When CaNbVO₆ [#8] (+4.5% shear strain between [010] and [100]) is calculated with r2SCAN+rVV10, the E_onset (α = 10 μm⁻¹) is 3.065 eV, the optical reflectance for 589 nm light is 17.15 %, the refractive index n (λ = 589 nm) is 2.413, the optical constant k at λ = 589 nm is 0.000, the refractive index n (λ = 193 nm) is 2.045 and the optical constant k at λ = 193 nm is 1.260.
When spinel Ni₂GeO₄ (at 7.5 GPa) is calculated with DFT-PBEsol, the E_onset (α = 10 μm⁻¹) is 1.207 eV, the optical reflectance for 589 nm light is 19.31 %, the refractive index n (λ = 589 nm) is 2.294, the optical constant k at λ = 589 nm is 0.721 and the optical constant k at λ = 193 nm is 1.276.
When MnSe [#164] (+2% biaxial strain in the (0001) plane, other dimensions held) is calculated with r2SCAN+rVV10, the E_onset (α = 10 μm⁻¹) is 2.526 eV, the optical reflectance for 589 nm light is 24.81 %, the refractive index n (λ = 589 nm) is 2.980, the optical constant k at λ = 589 nm is 0.115, the refractive index n (λ = 193 nm) is 2.299 and the optical constant k at λ = 193 nm is 1.665. As measured, unstrained MnSe (cubic, Fm-3m) has a refractive index of 2.697.
We ran B1WC on Ge₂SSeTe₂ [#3] (on the lattice of Sn2SSeTe2) and found that its E_onset (α = 10 μm⁻¹) is 1.471 eV, its optical reflectance for 589 nm light is 50.64 %, its refractive index n (λ = 589 nm) is 4.395, its optical constant k at λ = 589 nm is 2.551, its refractive index n (λ = 193 nm) is 1.530 and its optical constant k at λ = 193 nm is 1.951.
When orthorhombic Cu₂ZnSiS₄ is calculated with mBJ, the E_onset (α = 10 μm⁻¹) is 3.319 eV, the optical reflectance for 589 nm light is 19.87 %, the refractive index n (λ = 589 nm) is 2.608, the optical constant k at λ = 589 nm is 0.002, the refractive index n (λ = 193 nm) is 2.601 and the optical constant k at λ = 193 nm is 1.203.
When Zn₂BiSbO₆ [#148] is calculated with hybrid DFT (HSE06), the E_onset (α = 10 μm⁻¹) is 4.265 eV, the optical reflectance for 589 nm light is 13.04 %, the refractive index n (λ = 589 nm) is 2.130, the optical constant k at λ = 589 nm is 0.000, the refractive index n (λ = 193 nm) is 2.134 and the optical constant k at λ = 193 nm is 0.945.
We ran hybrid DFT (HSE06) on RuCu₂O₂F₄ [#12] and found that its E_onset (α = 10 μm⁻¹) is 1.526 eV, its optical reflectance for 589 nm light is 51.50 %, its refractive index n (λ = 589 nm) is 3.353, its optical constant k at λ = 589 nm is 2.951, its refractive index n (λ = 193 nm) is 1.432 and its optical constant k at λ = 193 nm is 0.388.
We ran HSE06+D3(BJ) on HfS2 [P-6m2] and found that its E_onset (α = 10 μm⁻¹) is 2.090 eV, its optical reflectance for 589 nm light is 26.64 %, its refractive index n (λ = 193 nm) is 2.833 and its optical constant k at λ = 193 nm is 1.796. As measured, HfS2 (P-3m1) has a refractive index of 2.49.
When HfZrMo₄O₁₆ [#5] (-0.5% biaxial strain in the (001) plane) is calculated with DFT-PBEsol, the E_onset (α = 10 μm⁻¹) is 3.337 eV, the optical reflectance for 589 nm light is 19.82 %, the refractive index n (λ = 589 nm) is 2.604, the optical constant k at λ = 589 nm is 0.000, the refractive index n (λ = 193 nm) is 2.153 and the optical constant k at λ = 193 nm is 1.219.
We ran DFT-PBEsol on LuCuO₃ [#57] (+0.75% shear strain between [010] and [001]) and found that its E_onset (α = 10 μm⁻¹) is 1.276 eV, its optical reflectance for 589 nm light is 33.15 %, its refractive index n (λ = 589 nm) is 2.287, its optical constant k at λ = 589 nm is 1.697, its refractive index n (λ = 193 nm) is 2.147 and its optical constant k at λ = 193 nm is 0.680.
When Mg2BiSbO6 [R-3] is calculated with hybrid DFT (HSE06), the E_onset (α = 10 μm⁻¹) is 4.398 eV, the optical reflectance for 589 nm light is 11.24 %, the refractive index n (λ = 589 nm) is 2.009, the optical constant k at λ = 589 nm is 0.000, the refractive index n (λ = 193 nm) is 2.423 and the optical constant k at λ = 193 nm is 0.972.
We ran evGW@r2SCAN on Ag₂ReCl₆ [#225] and found that its E_onset (α = 10 μm⁻¹) is 4.763 eV, its optical reflectance for 589 nm light is 11.38 %, its refractive index n (λ = 589 nm) is 2.018, its optical constant k at λ = 589 nm is 0.000, its refractive index n (λ = 193 nm) is 1.956 and its optical constant k at λ = 193 nm is 0.370.